First-principles data

## orthorhombic ZrHfCrSe (#38), 1 + 1 superlattice
MACE-MPA-0 (machine-learned potential) results
volume: 18.4 Å³/atom

## trigonal Sr2AgHgBi2 (#156), 1 + 1 superlattice
PET-MAD-S 1.6 (machine-learned potential) results
formation energy: -0.68 eV/atom

## tetragonal CoGe2 (#140)
PBEsol results
volume: 13.5 Å³/atom

## orthorhombic AgAuCu2Co2Sn2 (#47), 2 + 2 superlattice
HSE06 results
remark: doubtful: the cell isn't fully relaxed
volume: 16.1 Å³/atom

## orthorhombic BaCaCu2AsSb (#25), 2 + 2 superlattice
PBEsol results
formation energy: -0.70 eV/atom

## orthorhombic MgPt2Si2 (#63)
M06-SX results
density of states within about 0.4 eV of the Fermi level: 0.180 states/eV per atom

## rhombohedral CuCNSe (#160)
PBEsol results
static dielectric constant: 5.9

## tetragonal TiGeO4 (#88)
WC results
remark: doubtful
hole mass (harmonic mean over directions): 2.634 m_e

## orthorhombic FeReAu2Ga4 (#25), 1 + 1 superlattice
HSE06 results
computed band gap: 0.00 eV

## SrAgAu4 (P-6m2)
HSE06 results
density of states within about 0.4 eV of the Fermi level: 0.277 states/eV per atom

## tetragonal CsAgCdSe2 (#119)
PBEsol results
electron effective mass: 0.14 m_e

## CrSCl, sheet, two layers, turned 180°, Cl over Cr
LAK results
computed band gap: 1.51 eV

## orthorhombic ordered Zn0.5Cd0.5As2 (#17), 2 + 2 superlattice
PBEsol results
computed band gap: 0.19 eV

## tetragonal Pd4AgAuSn2 (#129), 2 + 2 superlattice
r²SCAN results
volume: 16.8 Å³/atom

## hexagonal AuB2 (#191)
AM05 results
density of states within about 0.4 eV of the Fermi level: 0.341 states/eV per atom

## tetragonal Nb4Cr2IrRh (#123), 1 + 1 superlattice
BLYP results
density of states within about 0.4 eV of the Fermi level: 0.790 states/eV per atom